{"formula": "ReO3-type calcium zirconium hexafluoride", "xc": "DD-r2SCANH", "calculated band gap [eV]": 13.7}
{"formula": "BaCa3Se4", "sg": "P4/mmm", "case": "external pressure of 2 GPa", "xc": "DFT-HSE06", "calculated band gap [eV]": 2.7}